DFT results

* TiTaZnC (space group R3m): SevenNet-0 (machine-learned potential) ΔHf -0.59 eV atom⁻¹
* Nb3Co (space group Pm-3n, #223), neutral Co_Nb, 32-atom cell, Nb-rich: optB88-vdW (remark: doubtful: it includes the strain energy of another functional's geometry) formation energy 0.59 eV
* La3Au4Sn2 (space group C2/m, #12), (010) face, 4.7 Å film: DFT (PBEsol) (remark: doubtful: this method may have relaxed the cell to another structure than the given one) mean density of states in a window of roughly ±0.2 eV centred on EF 0.854 states/eV per atom
* Ga5BAs6 (space group P1, #1), Al_B, 1 in 4: hybrid DFT (HSE06) calculated largest gap near EF 1.248 eV, calculated HOMO-LUMO energy gap ΔEHL 1.248 eV
* Zr2Nb3Fe (space group R-3m, #166): DFT (PBEsol) volume 18.0 Å³ per atom
* Ta2RhAl3 (space group P6_3/mmc, #194): vdW-DF3-opt1 mean density of states in a window of roughly ±0.4 eV centred on EF 0.605 states/eV per atom
* Pt2Pd4In (space group C2/m, #12), (110) face, 10.7 Å film: hybrid DFT (HSE06) E_vac − EF 4.87 eV
* Ga2Se2Te (space group I41md), Br substituting for Se, 1 in 16: hybrid DFT (HSE06) (remark: doubtful: it includes the strain energy of another functional's geometry) ΔE_sub 1.79 eV